Simulation summary

the gas-phase ion-pair formation e⁻ + Hf(OiPr)3 → Hf(OiPr)2⁺ + OiPr⁻ + e⁻
functional: ωB97M-V//ωB97X-D3(BJ)
remark: not checked against measurements
0 K thermochemical threshold energy: 9.22 eV